At the r2SCAN level, a neutral tantalum-on-lithium antisite in LiSr3TaO6 in R-3c, No. 167 (supercell size: 44 atoms) shows a theoretical widest gap near the Fermi level of 2.864 eV and a theoretical gap between filled and empty levels of 0.604 eV. According to HSE06, a neutral vacant indium site in CoIn2O4 in Fd-3m, No. 227 (supercell size: 28 atoms) has a theoretical widest gap near the Fermi level of 1.289 eV, a theoretical gap between filled and empty levels of 0.293 eV, a net spin moment of the cell of 15 μB and a largest spin moment on one atom of 3.003 μB. At the HSE06 level, Cd3ZnSe2Te2 in R3m, No. 160 shows a theoretical widest gap near the Fermi level of 1.094 eV and a theoretical gap between filled and empty levels of 1.094 eV. At the M06-2X level, a neutral Te vacancy (site 2 of 2) in ScAgTe2 in P2/m (32-atom cell) shows a theoretical widest gap near the Fermi level of 3.106 eV and a theoretical gap between filled and empty levels of 3.106 eV. At the HSE06 level, Bi substituting for Zn in ZnAl2GeN4 in I-42m (1 in 5) shows a theoretical widest gap near the Fermi level of 2.109 eV and a theoretical gap between filled and empty levels of 0.000 eV. According to HSE06, SiGe in Pmm2 has a theoretical widest gap near the Fermi level of 1.052 eV and a theoretical gap between filled and empty levels of 1.052 eV. Experiment gives Si0.5Ge0.5 (alloy, amorphous) an optical gap of 1.43 eV (film, hydrogenated a-Si,Ge:H, about 50 at.% Ge, magnetron sputtered, Tauc plot). According to r2SCAN+D3(BJ), iridium substituting for aluminum in delafossite CuAlO2 in R-3m, No. 166 (sublattice concentration 1/7) has a theoretical widest gap near the Fermi level of 1.991 eV and a theoretical gap between filled and empty levels of 1.991 eV. According to HSE06, SnGe in P21, No. 4 has a theoretical widest gap near the Fermi level of 0.233 eV and a theoretical gap between filled and empty levels of 0.233 eV. At the r2SCAN level, F substituting for O (site 4 of 4) in MgO8Cl2 in P21/c (1 in 32) shows a theoretical widest gap near the Fermi level of 4.565 eV and a theoretical gap between filled and empty levels of 1.378 eV. At the r2SCAN level, tin substituting for arsenic (6-fold site) in BaAs2O6 in C2/c, No. 15 (sublattice concentration 1/8) shows a theoretical widest gap near the Fermi level of 3.879 eV and a theoretical gap between filled and empty levels of 0.000 eV. At the PBEsol level, a neutral vacant oxygen site (site 2 of 4) in Lu2ZnO4 in C2/m, No. 12 (supercell size: 28 atoms) shows a theoretical widest gap near the Fermi level of 1.883 eV and a theoretical gap between filled and empty levels of 1.883 eV. According to vdW-DF3-opt2, AuInTe2 in P21, No. 4 has a theoretical widest gap near the Fermi level of 0.276 eV and a theoretical gap between filled and empty levels of 0.276 eV.